DFT results

At the DFT-r2SCAN level, Ba3MgIn in Cmcm shows a mean Bader charge (Ba) of 0.87 e, a mean Bader charge (Mg) of -0.86 e and a mean Bader charge (In) of -1.76 e.

At the DFT-r2SCAN level, ZnNb6Ta in Amm2, #38 shows a mean Bader charge (Ta) of 0.04 e, a mean Bader charge (Nb) of 0.12 e and a mean Bader charge (Zn) of -0.74 e.